First-principles data

K2Ag2CuPdS4 (space group Cm) by DFT-r2SCAN (remark: doubtful: the cell's symmetry or starting geometry may have kept it from a lower structure) → first-shell ⟨d⟩ at the Ag site 2.907 Å
InAg$_2$SnBi (space group C2/m) by DFT-r2SCAN → first-shell ⟨d⟩ at the Ag site 2.951 Å
Ag$_4$NiPtSe$_4$ (space group Cm) by DFT-PBEsol → first-shell ⟨d⟩ at the Ag site 2.856 Å